Calculated properties

1. layered hexagonal (held flat) ZnO with Mg on 16.7% of the cation sites, clamped to the wurtzite phase's (0001) plane at +2% biaxial strain, one quasi-random Zn40Mg8O48 cell: DFT-r2SCAN (remark: not checked against measurements) ΔE relative to the wurtzite film 130.2 meV per formula unit
2. β-Ga$_2$O$_3$, C$_{\mathrm{O}}$-N$_{\mathrm{O}}$ pair, most stable geometry for each charge state: DFT-r2SCAN (remark: not checked against measurements) minimum principal component of the elastic dipole tensor, charge state -1, Fermi level at the valence band maximum (positive for expansion) -4.5 eV, middle eigenvalue of the elastic dipole tensor, charge state -1, E$_F$ at the valence band maximum (positive for lattice expansion) 10.3 eV, highest elastic dipole principal value for the defect with charge -1, Fermi level at the top of the valence band (expansion positive) 12.5 eV
3. Ge (Fd$\bar{3}$m), substitutional Hf on the Ge site at the 30° Shockley partial dislocation, Burgers vector 1/6⟨112⟩, line along ⟨110⟩, glide plane (111), core structure: glide set, with its core atoms paired along the line, one defect per 16.1 Å of line: DFT-r2SCAN (remark: this method missed its lab check in Si) defect–dislocation binding energy at E$_F$ = E$_V$ + 0.09 eV, positive for attraction 1.05 eV, defect–dislocation binding energy at E$_F$ = E$_V$ + 0.23 eV, positive for attraction 1.05 eV
4. the reaction SiH2F* → SiHF* + H* on Si-terminated CoSi2(111): optB88-vdW//rev-vdW-DF2 (remark: the same calculation in rev-vdW-DF2 missed its lab check) activation energy (E$_a$) relative to the adsorbed reactant state 0.24 eV
5. hydroxylated ($\bar{1}$11) surface of monoclinic HfO$_2$ with 2.3 terminal and 2.3 bridging OH groups per nm², surface O atom (bonded to H and Hf, and to Sn of the adsorbate; 0.1 Å above the adsorbate-free surface's top heavy atom) beside reacted Sn(NMe2)4 (turned into C8H25N4Sn (with H from the slab, on Hf and O)), areal coverage of 0.76 per square nanometer: r²SCAN+rVV10 (remark: other products may be lower) d(O–H) 0.96 Å, d(O–Hf) 2.18 Å, substrate–adsorbate bond distance d(O–Sn) 2.10 Å
6. isolated Ni⁰–As⁰ atom pair, lowest-lying state found, measured from the free-atom dissociation limit: scalar-relativistic PBE0 (remark: not checked against measurements) interaction energy at a separation of 0.25 Å 9511.5 eV, interaction energy at a separation of 0.3 Å 6239.4 eV, interaction energy at a separation of 0.35 Å 4188.8 eV, interaction energy at a separation of 0.4 Å 2831.7 eV, interaction energy at a separation of 0.45 Å 1984.9 eV, interaction energy at a separation of 0.5 Å 1441.0 eV
7. amorphous multicomponent oxide with In, Ga and Zn cations in a mole ratio of 5:1:6, O atom (bonded to 1 In and 3 Zn at 1.92 to 2.18 Å), melt-quench model no. 2, without defects: LAK on r²SCAN geometries (remark: such values missed their lab check; a learned potential made the glass) ¹⁷O quadrupole coupling constant (C_Q) -2.08 MHz
8. loss of one H atom from adsorbed CHNH to the Co(0001) surface, leaving HCN* and H*: r²SCAN+rVV10//rev-vdW-DF2 (remark: the same calculation in rev-vdW-DF2 missed its lab check) activation energy (E$_a$) relative to the adsorbed reactant state 1.29 eV
9. amorphous InGaZnO$_4$, 96 O atoms, melt-quench model no. 6, without defects: DFT-r2SCAN (remark: not checked against measurements; a learned potential made the glass) average initial-state O 1s XPS chemical shift from the overall mean binding energy for the 7 atoms coordinated to 1 In, 2 Ga and 1 Zn 0.46 eV, average initial-state O 1s XPS chemical shift from the overall mean binding energy for the 7 atoms coordinated to 1 In, 1 Ga and 1 Zn -0.28 eV, average initial-state O 1s XPS chemical shift from the overall mean binding energy for the 11 atoms coordinated to 1 In, 1 Ga and 2 Zn 0.06 eV
10. cassiterite (SnO$_2$), P$_{\mathrm{Sn}}$ center, N$_{defect}$ = 1e20 cm^-3, charge state +1, free-carrier scattering omitted: HSE06 (partly with r²SCAN force constants) + T-matrix and Boltzmann transport (remark: the same calculation in r2SCAN missed its lab check on dopants that give free carriers; the defect's scattering is probably a little low) mean phonon-defect scattering rate at 1.5 THz (force-constant perturbation only) 0.52 ns⁻¹, mean phonon-defect scattering rate at 2 THz (force-constant perturbation only) 1.9 ns⁻¹, mean phonon-defect scattering rate at 3 THz (force-constant perturbation only) 31 ns⁻¹, mean phonon-defect scattering rate at 4 THz (force-constant perturbation only) 68 ns⁻¹, mean phonon-defect scattering rate at 6 THz (force-constant perturbation only) 82 ns⁻¹, mean phonon-defect scattering rate at 8 THz (force-constant perturbation only) 120 ns⁻¹
11. amorphous Al$_2$O$_3$ surface with an OH density of 7.2 nm⁻², (1-ethyl-1,4-cyclohexadiene)(ethylbenzene)ruthenium adsorbed, surface cell area 1.11 nm², p = 10 Pa: transition-state theory on ωB97M-V//r²SCAN+rVV10 (remark: not checked against measurements; one patch of a glass that a learned potential made; the slab has a lower form) log10 θ$_{eq}$ of the intact molecule at 250 °C, neglecting reactions -2.7
12. gaseous AsO2⁻, singlet, anion of: arsenic dioxide: ωB97X-D3(BJ) Hirshfeld charge on As 0.10 e, Hirshfeld partial charge on each oxygen atom -0.55 e
13. the aqueous cleavage of the Si-O bond of Si(OH)2F-OSi(OH)3 (a cluster model of SiO2) by OH⁻, 3 further explicit waters, etchant at 1 mol/L, associative path: ωB97M-V/SMD//B3LYP-D4 (remark: this method missed its lab check; the change with temperature is unreliable) Gibbs free energy barrier at 80 °C (largest rise from the reactants or any preceding minimum) 41.9 kJ mol⁻¹, common logarithm of the transition-state theory (TST) rate per bond per second in 1 molar etchant at 80 °C 6.7
14. pristine Mo(110), bis(ethylcyclopentadienyl)ruthenium adsorbed on a full inhibitor layer of 3-hexyne (bound by hexyne → C6H9* + ½ H2; 3.3 per nm²), less one molecule per cell,, surface cell area 1.54 nm²: r²SCAN+rVV10 closest C···H contact, C of the molecule to H of an inhibitor 2.54 Å, precursor Ru height relative to the top of the undisturbed layer (highest heavy atom) 2.6 Å, net molecular charge in the adsorbed state (Bader partitioning) -0.01 e
15. amorphous multicomponent oxide with In, Ga and Zn cations in a mole ratio of 3:1:1, O atom (bonded to 2 In and 1 Zn at 1.92 to 2.14 Å), melt-quench model no. 1, without defects: r²SCAN with semicore states (remark: such values missed their lab check; a learned potential made the glass; the sign means little, as η is near 1) ¹⁷O quadrupole coupling constant (C_Q) 4.64 MHz
16. B-Ta$_2$O$_5$ (C2/c), Mg$_{\mathrm{i}}$ center: r²SCAN with HSE06 band edges (remark: a lower state may be missing; a further charge may be stable) most positive stable charge state 2 e, lowest stable charge state 1 e
17. Al$_2$O$_3$ on the As-terminated (001) face of GaAs, Al atom (bonded to 5 O at 1.74 to 2.08 Å; 5.2 Å into the amorphous Al2O3 from the interface) in a stack: r²SCAN ΔSCF on HSE06 geometries (remark: atoms' shifts narrowly missed their lab check; one small model of the interface; the frozen core made Al's shifts 12% off in test molecules) Al 2p core-level shift with respect to the mean binding energy in the a-Al$_2$O$_3$ interior 0.08 eV
18. gaseous Ir(CO)(PMe3), name: carbonyl(trimethylphosphine)iridium: ωB97M-V without VV10//ωB97X-D3(BJ) dipole moment μ 5.77 D
19. isolated Rh⁰–Ta⁰ atom pair, lowest-lying state found, measured from the free-atom dissociation limit: scalar-relativistic MP2 (remark: not checked against measurements; lacks spin-orbit coupling, which matters here) interaction energy at a separation of 1.2 Å 74.55 eV, interaction energy at a separation of 1.3 Å 42.01 eV
20. an adlayer of atomic Cl on Si-terminated NbSi2(10-12), 1.53 nm² cell: RPBE//rev-vdW-DF2 (remark: not checked against measurements; the surface itself rearranges; at best metastable in rev-vdW-DF2; may be far too high, as forms that rebuild the surface were set aside) average formation energy per adsorbate at a coverage of 13.0 nm⁻², relative to gas-phase Cl$_2$ -0.85 eV
21. Ru(CH$_2$CHCCH$_2$)/Ru(10$\bar{1}$5) adsorption system: rev-vdW-DF2 (remark: this method missed its lab check) formation energy referenced to solid Ru and gas-phase CH$_4$ and H$_2$ 2.95 eV
22. amorphous In-Ga-Zn oxide (In:Ga:Zn = 1:4:1), O atom (neighbours Ga at 1.83 Å (which has 4 O), Zn at 1.95 Å (4 O), Ga at 1.96 Å (3 O); 2.96 Å from the defect) at an O vacancy holding one H (charge -1; as H on metal; the missing O was bonded to 1 In and 2 Ga; nearest metals Ga at 1.5 Å, In at 1.6 Å, Ga at 2.3 Å, Ga at 3.3 Å and Zn at 3.6 Å): LAK on r²SCAN geometries (remark: such values missed their lab check; a learned potential made the glass; metals trap two of the electrons, and in HSE06 such forms are almost never as stable as charge +1) ¹⁷O quadrupole coupling constant (C_Q) 5.90 MHz, electric field gradient asymmetry parameter 0.50
23. Ta$_2$LaLi$_2$O$_7$ (I4/mmm), structure optimized with r2SCAN: DFT-HSE06 ballistic conductance per unit area across the (001) plane 0.00742 ×10¹⁵ S/m², ballistic conductance per unit area across the (100) plane 0.236 ×10¹⁵ S/m², ballistic conductance per unit area across the (110) plane 0.247 ×10¹⁵ S/m², ballistic conductance per unit area across the (101) plane 0.230 ×10¹⁵ S/m², ballistic conductance per unit area across the (111) plane 0.244 ×10¹⁵ S/m²
24. gaseous CoCp(N2), name: (cyclopentadienyl)(dinitrogen)cobalt: B2GP-PLYP-D3(BJ)//ωB97X-D3(BJ) vertical ionisation energy (VIE) 7.49 eV